{"compound": "Co3NiSi8", "space_group": "Pm-3m", "system": "Cu on the Ni site (CuNi), site fraction 1/4", "method": "PW91", "remark": "doubtful: it includes the strain energy of another functional's geometry", "substitution energy E_sub [eV]": 1.3}
{"compound": "HfTaNbC3", "space_group": "P3m1", "system": "Zr on the Nb site (ZrNb), site fraction 1/4", "method": "PET-OMat-S (machine-learned potential)", "substitution energy E_sub [eV]": -0.8}
{"compound": "germanium(II) selenide", "system": "Al on the Ge site (AlGe) in a sheet, in-plane εxx = εyy = +0.75%, 1/16 substitution", "method": "PET-OMAD-S (machine-learned potential)", "substitution energy E_sub [eV]": -0.7}
{"compound": "LaBC", "space_group": "I4mm", "system": "Lu on the La site (LuLa), site fraction 1/8", "method": "r²SCAN", "substitution energy E_sub [eV]": -0.2}
{"compound": "HfZrC2", "space_group": "R-3m", "system": "P substituting for C, 1 in 14", "method": "GGA-PBE", "remark": "doubtful: it includes the strain energy of another functional's geometry", "substitution energy E_sub [eV]": 0.2}
{"compound": "Zr2CN", "space_group": "R-3m", "system": "Hf on the Zr site (HfZr), site fraction 1/14", "method": "r²SCAN+rVV10", "remark": "doubtful: it includes the strain energy of another functional's geometry", "substitution energy E_sub [eV]": -0.1}
{"compound": "α-Si3N4", "space_group": "P31c", "system": "C substituting for N (site 1 of 4), 1 in 16", "method": "PBE+D3(BJ)", "remark": "doubtful: it includes the strain energy of another functional's geometry", "substitution energy E_sub [eV]": 3.6}
{"compound": "WMo3Se4Te4", "space_group": "P3m1", "system": "S substituting for Te (site 1 of 4), 1 in 16", "method": "PET-MAD-S 1.6 (machine-learned potential)", "remark": "doubtful: it includes the strain energy of another functional's geometry", "substitution energy E_sub [eV]": -1.0}
{"compound": "ordered Cd0.875Hg0.125Se0.75Te0.25", "space_group": "Amm2", "system": "Cl on the Se site (ClSe) (site 4 of 4), site fraction 1/12", "method": "GGA-PBEsol", "substitution energy E_sub [eV]": 0.2}
{"compound": "MoVS3Se", "space_group": "P3m1", "system": "P on the Se site (P_Se), site fraction 1/4", "method": "vdW-DF2", "remark": "doubtful: it includes the strain energy of another functional's geometry", "substitution energy E_sub [eV]": 1.2}
{"compound": "Mg3GaAlO6", "space_group": "R3m", "system": "F on the O site (FO) (site 4 of 6), site fraction 1/24", "method": "r²SCAN", "remark": "doubtful: it includes the strain energy of another functional's geometry", "substitution energy E_sub [eV]": 2.3}
{"compound": "Hf3Ge2", "space_group": "P4/mbm", "system": "Al on the Ge site (AlGe), site fraction 1/12", "method": "PET-OMat-S (machine-learned potential)", "substitution energy E_sub [eV]": 1.0}
{"compound": "zirconium diphosphide", "space_group": "Pnma", "system": "Nb on the Zr site (NbZr), site fraction 1/8", "method": "TPSS", "remark": "doubtful: it includes the strain energy of another functional's geometry", "substitution energy E_sub [eV]": 1.6}
{"compound": "cubic perovskite CsCdF3", "space_group": "Pm-3m", "system": "Al substituting for Cd, 1 in 7", "method": "MACE-MPA-0 (machine-learned potential)", "substitution energy E_sub [eV]": -4.4}
{"compound": "PbSiGe2", "space_group": "R3m", "system": "Sb on the Ge site (SbGe) (next to 1 Pb and 3 Si), site fraction 1/14", "method": "r²SCAN+SOC", "remark": "doubtful: it includes the strain energy of another functional's geometry", "substitution energy E_sub [eV]": 0.4}
{"compound": "cubic Laves phase HfZn2", "system": "Au on the Zn site (AuZn), site fraction 1/16", "method": "MACE-MPA-0 (machine-learned potential)", "substitution energy E_sub [eV]": -0.1}
{"compound": "ordered Mg0.5Hg0.5Se", "space_group": "P-4m2", "system": "Sb on the Se site (SbSe), site fraction 1/16", "method": "GGA-PBE", "substitution energy E_sub [eV]": 2.2}
{"compound": "β-brass (CuZn)", "system": "Mg on the Zn site (MgZn), site fraction 1/16", "method": "GGA-PBEsol", "substitution energy E_sub [eV]": 0.1}
{"compound": "Mg6GaSb", "space_group": "Pmm2", "system": "Sn substituting for Sb, 1 in 4", "method": "r²SCAN+D3(BJ)", "remark": "doubtful: it includes the strain energy of another functional's geometry", "substitution energy E_sub [eV]": 0.1}
{"compound": "Nb8N5", "space_group": "Cmmm", "system": "Sb on the Nb site (SbNb) (4-fold site), site fraction 1/16", "method": "PET-OMAD-S (machine-learned potential)", "substitution energy E_sub [eV]": 4.7}
{"compound": "ordered CdSe0.5Te0.5", "space_group": "P3m1", "system": "Sb on the Te site (SbTe), site fraction 1/9", "method": "LDA", "substitution energy E_sub [eV]": 1.4}
{"compound": "Al2B3P5", "space_group": "Cm", "system": "Hg on the B site (HgB) (site 3 of 3), site fraction 1/9", "method": "WC", "remark": "doubtful: it includes the strain energy of another functional's geometry", "substitution energy E_sub [eV]": 1.8}
{"compound": "CoNiSi4", "space_group": "R-3m", "system": "Ga on the Si site (GaSi) (4-fold site), site fraction 1/16", "method": "GGA-PBEsol", "substitution energy E_sub [eV]": 0.4}
{"compound": "ordered In0.25Ga0.25Al0.5N", "space_group": "P-42m", "system": "Pb on the Ga site (PbGa), site fraction 1/4", "method": "MS2", "remark": "doubtful: it includes the strain energy of another functional's geometry", "substitution energy E_sub [eV]": 3.5}